First-principles data

Crystal	Space group	System	Method	Remark	Mean electron mass [electron masses]
SrPbO3	#140	-	DFT-HSE06	-	0.24
Fe2BiNbO6	#146	-	r2SCAN+rVV10	-	2.08
C2H6N10O2	#2	-1% (001) biaxial strain	TASK	doubtful	4.95
RbAg2TlSe2	#12	-	DFT-r2SCAN	-	0.15
Li8SnGeO8	#38	+4.5% [010]/[001] shear strain	PBEsol+D3(BJ)	-	0.58
C10H8BrN3O2	#11	-1% (001) biaxial strain	HSE06+D3(BJ)	doubtful	7.85
Ba2Cu2Cd2Te5	#12	-	DFT-r2SCAN	-	0.19
KMgBiI6	#149	-	TASK	-	2.16
Mg3ZnPb2S4Se2	#1	-1.5% (001) biaxial strain	DFT-PBEsol	-	0.57
CrO	#131	-0.8% (001) biaxial strain	TASK	-	0.99
K2Li2HfS4	#12	fixed K2Li2HfSe4 cell	DFT-PBEsol	doubtful	0.57
HgV2O6	#38	-	DFT-r2SCAN	-	1.11
WMoTe4	Amm2	-	TM	doubtful	0.53
CuPbSeF	#129	-	optB88-vdW	doubtful	0.29
SbOBr	P4/nmm	-	vdW-DF2	-	0.34
SO3	P21/c	+2.25% shear strain between [001] and [010]	optB88-vdW	-	1.35